[MACE-MPA-0 (machine-learned potential)] orthorhombic Mg2CdZn3O6 (Pmmm) (remark: doubtful: the cell and its end members may not have kept one structure): enthalpy of mixing ΔH_mix from the Pmmm end members MgZnO2 and CdZnO2 = 31.39 meV per atom